## BaNiP (P63/mmc), (11-23) surface, no spin
r²SCAN results
work function: 2.17 eV

## Al2GaZr (I4/mmm, No. 139), (213) facet
r²SCAN results
work function: 3.92 eV